A pair made of H in an interstitial position and a C vacancy (H_i–V_C) in 3C-SiC (space group F-43m) (3C polytype, charge +1, Cs but nearly C2v symmetry) was studied in HSE06 at r2SCAN's lattice, where its bond length H-Si (the shortest at the defect, 90-site cell, one k-point) equals 1.625 Å.